Calculated properties

(100)-oriented ordered Mg0.2Cd0.8S0.6Te0.4 surface (I-4m2, #119), 8.6 Å thick film | PBEsol | electron affinity: 4.14 eV
(11-20)-oriented BeZnTe2 surface (P3m1, #156), 6.2 Å thick film | r2SCAN | electron affinity: 3.62 eV
(101)-oriented TlAlPo2 surface (I4/mcm, #140), 10.7 Å thick film | HSE12 | electron affinity: 3.56 eV
(11-20)-oriented CsCoF3 surface (P63/mmc, #194), 12.5 Å thick film | r2SCAN (remark: doubtful: the cell isn't fully relaxed) | electron affinity: 3.30 eV
MnO2 (Fd-3m), (001) surface, 4.0 Å film | r2SCAN+rVV10 (remark: not the ground state) | electron affinity: 5.46 eV; vs experiment: MnO2 (β, P42/mnm): electron affinity 5.29 eV (pyrolytic, high vacuum after heat treatment)
YAlCO (P63mc), (11-20) surface, 5.1 Å film | BEEF-vdW | electron affinity: 3.00 eV
lead carbodiimide (Pnma, #62), isolated sheet, 2 ML | MS1 | electron affinity: 2.41 eV
LiYF4 (I41/a), (001) surface, 10.7 Å film | PBEsol | electron affinity: 1.70 eV
(010)-oriented Rb4Au2O surface (C2/m, #12), 6.5 Å thick film | PBEsol | electron affinity: 1.79 eV
RbCaCO3F (P-6m2), (11-20) surface, 5.1 Å film | PBEsol | electron affinity: 1.53 eV
SnSSe (C2/c, #15), isolated sheet, 2 ML | mBEEF | electron affinity: 5.29 eV
(11-20)-oriented SrCu2Se2 surface (P-3m1, #164), 8.2 Å thick film | WC | electron affinity: 2.94 eV
(11-20)-oriented RbSbTe2 surface (R3m, #160), 6.7 Å thick film | HISS | electron affinity: 3.26 eV
CdZn3S2Se2 (Cm), (010) surface, 4.0 Å film | r2SCAN | electron affinity: 3.29 eV
(10-10)-oriented AcOH surface (R-3m, #166), 7.2 Å thick film | PBEsol | electron affinity: 1.92 eV
(110)-oriented LiSb3O4Cl2 surface (Amm2, #38), 7.5 Å thick film | HISS | electron affinity: 2.95 eV